PBEsol gives Hf2Ti2Mn3Ir [Pmmm, no. 47] a heat of formation of -0.39 eV/atom. WC gives Hg3Mg6SeS5Te3 [P31m, no. 157] (remark: doubtful: it includes the strain energy of another functional's geometry) a heat of formation of -0.94 eV/atom. r2SCAN predicts that TaNb2MoAs4 [P1, no. 1] has a heat of formation of -0.62 eV/atom. r²SCAN+SOC gives CaAu2Zn5 [Immm, no. 71] (remark: doubtful: it includes the strain energy of another functional's geometry) a heat of formation of -0.35 eV/atom. r2SCAN predicts that CdV2O6 [Amm2] has a heat of formation of -2.21 eV/atom. LDA gives MgY2 [Cmcm, no. 63] (remark: doubtful: it includes the strain energy of another functional's geometry) a heat of formation of -0.04 eV/atom. SG4 gives ZrSn2Se6 [P-31c, no. 163] (remark: doubtful: it includes the strain energy of another functional's geometry) a heat of formation of -0.61 eV/atom. r2SCAN gives Ca2Cu4SiGe [P-3m1, no. 164] a heat of formation of -0.32 eV/atom. mBEEF predicts that AgAuCu2In8 [I4/mmm] has a heat of formation of -0.16 eV/atom. PET-OMAD-S (machine-learned potential) gives Y4Se3STe2 [C2, no. 5] a heat of formation of -1.77 eV/atom. TM gives Y2IrGa3 [P63/mmc, no. 194] (remark: doubtful: it includes the strain energy of another functional's geometry) a heat of formation of -0.82 eV/atom. WC predicts that HfZr2N3 [P21/m, no. 11] (remark: doubtful: it includes the strain energy of another functional's geometry) has a heat of formation of -2.15 eV/atom. r2SCAN gives PtCu6 [I4/mmm, no. 139] a heat of formation of -0.04 eV/atom. PET-OMat-S (machine-learned potential) predicts that VMoNi12In2 [I4/mmm, no. 139] has a heat of formation of -0.13 eV/atom. r²SCAN+rVV10 predicts that La6PtZn5 [Cmmm] (remark: doubtful: it includes the strain energy of another functional's geometry) has a heat of formation of -0.46 eV/atom. r2SCAN gives AgCd2AlSe4 [I-42m] a heat of formation of -0.75 eV/atom. SevenNet-l3i5 (machine-learned potential) predicts that Ti5Zn2Ga5 [C2/m] has a heat of formation of -0.38 eV/atom. HSE06 predicts that Hg6TeSSe4 [Cm] has a heat of formation of -0.27 eV/atom. RPA@r²SCAN gives Nb6RuPd [Pm-3, no. 200] (remark: doubtful: it includes the strain energy of another functional's geometry) a heat of formation of -0.19 eV/atom. PET-OMat-S (machine-learned potential) gives Sr2Ir2Si [C2/c] a heat of formation of -0.56 eV/atom. HSE06 predicts that MgZn2Te3 [C2221, no. 20] has a heat of formation of -0.75 eV/atom. WC predicts that Na2LiBa3SbBi2 [Amm2, no. 38] has a heat of formation of -0.92 eV/atom. HSE06 predicts that SrYAuSe2S [Pm] has a heat of formation of -1.66 eV/atom. MACE-MPA-0 (machine-learned potential) gives TiMnRhCo [F-43m, no. 216] a heat of formation of -0.41 eV/atom.